Computed values

Q: What does PBEsol give for Cs2AgRhF6 (Fm-3m, no. 225)?
A: The me* is 0.89 m_0.

Q: What does r2SCAN give for Sr3GeO (Imma)?
A: The me* is 0.14 m_0.

Q: What does r2SCAN give for ordered Ba0.5Sr0.5SnTe2 (P2/m, no. 10)?
A: The me* is 0.23 m_0.

Task: estimate the SCAN+rVV10 result for YInBr6 (C2, no. 5).
Answer: me* 0.72 m_0

Q: What does r2SCAN give for Fr2MgTe2 (Ibam, no. 72)?
A: The me* is 0.22 m_0.

Task: estimate the HISS result for Al2In2BiAsSb2 (Fmm2, no. 42).
Answer: me* 0.07 m_0

Q: What does r2SCAN give for Ag2ZnSiO4 (I-4)?
A: The me* is 0.32 m_0.

Task: estimate the LDA result for Mg6TiO8 (Fm-3m, no. 225) (remark: doubtful).
Answer: me* 2.58 m_0